Computed values

Task: estimate the TPSS result for V$_2$NbTa$_4$ (space group Cmmm) (remark: doubtful: it includes the strain energy of another functional's geometry).
Answer: mixing energy relative to Ta$_4$V$_3$ and Ta$_4$Nb$_3$ in the P6/mmm structure -0.590 meV atom⁻¹